{"formula": "Ni substituting for W at the Σ9 (114)[1-10] symmetric tilt grain boundary in bcc W", "case": "one Ni atom per 0.21 nm² of boundary, pulled along its normal at 0 K with the lateral lattice held, 34-site bicrystal 4.5 Å across at its narrowest with boundaries 13 Å apart, strain counted from the clean bicrystal's length, tension positive", "xc": "GGA-PBEsol", "tensile stress at 0% strain [GPa]": 11.6, "tensile stress at 3% strain [GPa]": 20.7, "tensile stress at 6% strain [GPa]": 27.6, "tensile stress at 9% strain [GPa]": 31.8}
{"formula": "gas-phase dissociative electron attachment e⁻ + Ru(allyl)2(cod) → Ru(allyl)(cod)⁻ + allyl", "case": "cod: 1,5-cyclooctadiene", "xc": "r²SCAN-D4//ωB97X-D3(BJ)", "remark": "not checked against measurements", "reaction threshold energy from thermochemistry at 0 K [eV]": 0.95}